Computed values

Stillinger-Weber (force field) run on CdHg3Zn2Te6 (space group P3m1) (remark: without LO-TO splitting) finished: maximum zone-center phonon frequency (no LO-TO splitting) = 263 cm-1
DFT (PBEsol) run on ordered Hg0.25Mg0.75S0.5Se0.5 (space group P3m1), (11-20)-plane biaxial strain: -3% finished: atomic volume = 24.4 A^3/atom